Calculations on H abstraction from SiH4* forming SiH3* and H* on Rh(111) functionalized with 1.9 acac per nm² (1.57 nm² cell, acac: acetylacetonate) with optB88-vdW//rev-vdW-DF2 (remark: the same calculation in rev-vdW-DF2 missed its lab check on clean surfaces' barriers; any barrier to entering the layer is left out; the saddle is mainly another motion than the bond's breaking) yield an E_a,app (from the gas-phase reactant) of -0.42 eV.
Calculations on the reaction Ru(C6H6)(chd)* → Ru(chd)* + C6H6* on Ru(0001) precovered with 7.5 H per nm² (1.59 nm² cell, chd: 1,3-cyclohexadiene) with r²SCAN+rVV10//rev-vdW-DF2 (remark: the same calculation in rev-vdW-DF2 missed its lab check on clean surfaces' barriers; the path may rise further; any barrier to entering the layer is left out; only an estimate, as no saddle converged) yield an E_a,app (from the gas-phase reactant) of -0.97 eV.
With r²SCAN+rVV10//rev-vdW-DF2, we obtain for the surface reaction CH3CH2OH_ads → CH2CH2OH_ads + H_ads on Mo(110) with 5.3 × 10¹⁴ cm⁻² of preadsorbed Br (lateral cell area: 1.12 nm²) (remark: the same calculation in rev-vdW-DF2 missed its lab check on clean surfaces' barriers; any barrier to entering the layer is left out) an E_a,app (from the gas-phase reactant) of 0.12 eV.
Calculations on the reaction Cu(hfac)2* → Cu(hfac)* + hfac* on Al-terminated θ-CuAl2(001) precovered with 3.8 CH3 per nm² (1.83 nm² cell, hfac: hexafluoroacetylacetonate) with RPBE//rev-vdW-DF2 (remark: the saddle has no imaginary mode on a rigid slab; the surface itself rearranges; the search may have missed a lower arrangement of the layer) yield an E_a,app (from the gas-phase reactant) of -1.46 eV.
With rev-vdW-DF2, we obtain for the reaction BH2OC(CF3)(CHC(CF3)(O))* → BHOC(CF3)(CHC(CF3)(O))* + H* on Ir(111) (remark: this method missed its lab check; the saddle has no imaginary mode on a rigid slab; the barrier may be too low, as DFT didn't follow the whole path; the barrier may be far too high, as the path may not begin at the reactant's lowest pose) an E_a,app (from the gas-phase reactant) of -1.66 eV.